First-principles data

Compound & Case & Theory & Remark & Log10 of the uptake rate on TiN(100) over that on SiO2 (250 °C) \\
\hline
clean TiN(100) vs. a-SiO$_{2}$ with 4.1 OH/nm² & initial uptake of bis(ethylbenzene)molybdenum after the inhibitor (dimethylamino)trimethylsilane (100 Pa; a layer with a one-molecule gap in each cell wherever it stays), precursor gas at 10 Pa & transition-state theory on optB88-vdW//r2SCAN+rVV10 (no better than guessing on published processes) & r2SCAN+rVV10 missed its lab check on sticking probabilities; first steps on ideal surfaces, not a film's selectivity; one patch of a glass that a learned potential made; the slab has a lower form; this approach missed its lab check on selectivity; uptake on SiO2 is rough; uptake on TiN(100) may be too high & 15.1 \\